[r2SCAN + T-matrix and Boltzmann transport] zinc-blende GeSi (space group F-43m), interstitial F, ordered model, charge +1, no free-carrier scattering, 1e20 defects/cm³, 300 K, relaxation-time approximation (remark: this method missed its lab check on dopants that give free carriers; the real, disordered material conducts heat much less well; rough, as an atom is too loosely held to be harmonic; its structure depends on the supercell's size): frequency below which phonons contribute 50% of κL = 2.0 THz, phonon mean-free-path threshold below which 50% of heat conduction occurs = 420 nm
[HSE06 (partly with r2SCAN force constants) + T-matrix and Boltzmann transport] zinc-blende InAs (space group F-43m), interstitial Mg, charge +2, no free-carrier scattering, 1e20 defects/cm³, 300 K, relaxation-time approximation (remark: the same calculation in r2SCAN missed its lab check on dopants that give free carriers; the defect's scattering is probably a little low): frequency below which phonons contribute 50% of κL = 0.98 THz, phonon mean-free-path threshold below which 50% of heat conduction occurs = 520 nm
[r2SCAN + T-matrix and Boltzmann transport] GaInO4Zn (space group R3m, No. 160), arsenic on the oxygen site (AsO), RTA at 300 K, ordered model, O site with 1 Ga and 3 Zn neighbors, q = -1, defect density 1e20 cm⁻³, without phonon-carrier scattering (remark: this method missed its lab check on dopants that give free carriers; the defect's scattering is probably a little low; the change in the bonds probably reaches beyond the atoms calculated; the real, disordered material conducts heat much less well): frequency below which phonons contribute 50% of κL = 1.3 THz, phonon mean-free-path threshold below which 50% of heat conduction occurs = 230 nm
[r2SCAN + T-matrix and Boltzmann transport] bixbyite In2O3 (space group Ia-3), Zn on In's site, C2-symmetric In site, charge +3, 2 unpaired electrons, no free-carrier scattering, 1e20 defects/cm³, 300 K, relaxation-time approximation (remark: this method missed its lab check on dopants that give free carriers; the defect's scattering is probably a little low; leaves out scattering by the defect's spin or reorientation; rough, as an atom is too loosely held to be harmonic; sensitive to a small gap between the defect's levels): frequency below which phonons contribute 50% of κL = 1.7 THz, phonon mean-free-path threshold below which 50% of heat conduction occurs = 62 nm